Calculated properties

crystal & symmetry & method & result \\
\hline
RuNa$_{2}$O$_{3}$ & C2/c & r²SCAN shifted to the HSE06 gap & refractive index extrapolated to infinite wavelength 2.39; ε$_{∞}$ 5.71; RI at 589 nm 3.50; birefringence Δn at long wavelengths 0.711; Δn(589 nm) 2.711; direct absorption edge (α = 1 μm⁻¹) 2.15 eV \\
Sn$_{2}$Ru$_{2}$CaB & P4/mmm & r2SCAN & cell volume per atom 18 Å³ per atom \\
ThRaN$_{2}$ & P6$_{3}$/mmc & r²SCAN shifted to the HSE06 gap & real part of the refractive index at 589 nm with the electric field perpendicular to c 2.98; real part of the refractive index for E ∥ c at 589 nm 3.24 \\
CaZnTe$_{2}$O$_{6}$ & C2/c & r²SCAN+rVV10 & bulk-to-shear modulus ratio 2.00; longitudinal sound velocity 3.38 km s⁻¹; transverse elastic wave velocity v$_{t}$ 1.85 km s⁻¹; average sound velocity 2.07 km s⁻¹; Debye temperature θ$_{D}$ 240 K; minimal lattice thermal conductivity (k$_{min}$) 0.60 W/m-K \\
Co2NbGa & P63/mmc & r2SCAN & number of 3d electrons per cobalt atom in filled states 7.8; barycentre of the filled part of the Co 3d band referenced to the Fermi energy -2.41 eV; number of 4d electrons per niobium atom in filled states 4.3; barycentre of the filled part of the Nb 4d band referenced to the Fermi energy -2.54 eV; number of 4s electrons per gallium atom in filled states 1.2; barycentre of the filled part of the Ga 4s band referenced to the Fermi energy -7.34 eV \\
YCr$_{4}$Cm$_{3}$O$_{12}$ & Pm & r²SCAN+U & electron density-of-states effective mass 3.8 m0; effective conduction band density of states (300 K) 1.9e+20 cm^-3; separation between the lowest conduction band and the next one of the same spin 0.00 eV; E$_{CBM}$(opposite spin) − E$_{CBM}$ 0.02 eV; valence-band hole effective mass 6.7 m0; m$_{dh}$* 6.8 m0 \\
RuCoZrSi$_{2}$ & I$\bar{4}$m2 & r2SCAN & principal component of the electric field gradient at the zirconium site -4.77 ×10²¹ V/m²; asymmetry parameter η of the Zr EFG tensor 0.00; magnitude of C$_{Q}$(Zr) 20.3 MHz; Zr NQR frequency ν$_{NQR}$ (highest line) 6.09 MHz; principal component of the electric field gradient at the cobalt site 1.56 ×10²¹ V/m²; asymmetry parameter η of the Co EFG tensor 0.00 \\
InWTi$_{2}$ & P4/mmm & r2SCAN & elastic stiffness constant C$_{11}$ 248 GPa; elastic stiffness constant C$_{12}$ 113 GPa; elastic stiffness constant C$_{13}$ 104 GPa; elastic stiffness constant C$_{33}$ 188 GPa; elastic stiffness constant C$_{44}$ 75.6 GPa; elastic stiffness constant C$_{66}$ 88.4 GPa \\